- amorphous InGaZnO<sub>4</sub> quenched at 3 K/ps, Ga atom (bonded to 5 O; 2.53 Å from the defect) at interstitial H (charge +1; as a hydroxyl; nearest metals Ga at 2.5 Å, Ga at 2.5 Å, In at 2.7 Å, In at 2.7 Å and In at 3.0 Å): r2SCAN (remark: not checked against measurements; a learned potential made the glass; without the cell's charged background, about 0.2 eV higher per unit of positive charge; with the core hole its sign may differ) initial-state Ga 1s binding energy relative to the average for gallium in the defect-free film 0.27 eV, change in the atom's initial-state Ga 1s binding energy on introducing the defect 0.09 eV